Simulation summary

We ran r2SCAN+U on V2O3F (#38) and found that its magnetisation is 0.56 T. We ran r2SCAN on Ba2YbNbO6 (#225) and found that its magnetisation is 0.079 T. We ran r2SCAN on Rb2Pd3US6 (#69) and found that its magnetisation is 0.076 T. When MnFe6Ge6 (#191) is calculated with r2SCAN, the magnetisation is 1.13 T and the spin polarisation at Fermi level is -13 %.